DFT results

## orthorhombic AlGaN₂(100) [wurtzite (11-20)] on top of monoclinic ZrS₃(001)
r²SCAN+rVV10 results
work of separation: 0.370 J/m²
shortest distance across: 2.88 Å
interface dipole: 0.444 eV

## rutile-type IrO₂(101) on top of orthorhombic Ag₂O₃(010), coincidence cell 2
r²SCAN+rVV10 results
remark: this method failed a lab check: work of separation
work of separation: 2.78 J/m²

## body-centered cubic Ta(110) on top of rhombohedral IrF₃(01-12), coincidence cell 4
r²SCAN+rVV10 results
remark: this method failed a lab check: work of separation
work of separation: 3.50 J/m²